With r2SCAN's bands fitted to HSE06's (with spin-orbit coupling), we obtain for Ag2InGaSe4 (I-4) a band gap of the bands used, in HSE06 with spin-orbit coupling of 1.14 eV. Calculations on SrCaSn (Pnma) with r2SCAN+rVV10 yield a density of 3.96 g/cm³, an energy above competing phases of -36 meV/atom and a cohesive energy of 3.36 eV/atom.